DFT results

[r2SCAN] NaTc3As2 (sodium technetium arsenide) (No. 12): net magnetic moment μ = 0.00 Bohr magnetons per atom
[r²SCANh] Mg3Al2N4 (magnesium aluminum nitride) (No. 15): mean atomic volume = 10.7 Å³/atom
[r²SCAN+rVV10] intermetallic La3Mg3Ru2 (No. 12): mass per unit volume = 5.65 g/cm³, energy above the convex hull of competing phases = 49 meV atom⁻¹, cohesive energy = 4.11 eV/atom, density of states at the Fermi level = 0.80 per eV per atom
[r²SCAN+rVV10] alumina (No. 9): mass per unit volume = 2.71 g/cm³, energy above the convex hull of competing phases = 234 meV atom⁻¹, cohesive energy = 6.34 eV/atom [measured: Al2O3 (corundum, R-3c): density = 3.9 g/cm³ (sapphire); Al2O3 (phase not stated): cohesive energy = 6.428 eV per atom]